{"formula": "a-SiO2 surface at a coverage of 4.1 OH/nm²", "case": "band of the bend of OH bonded to Si (mixed with the rock of CH3 bonded to C; rock of CH2 bonded to C and N; the higher in wavenumber of 2 such; 2 modes per cell) at the reacting site after the step O-H* + SiMe3(NEt2) → O-SiMe2(NEt2)* + CH4, 1.5 nm² surface cell", "xc": "PBEsol", "remark": "not checked against measurements; one small patch, and a learned potential made the glass; the product may have lower forms", "infrared intensity (per cell, field normal to the surface) [km/mol]": 28}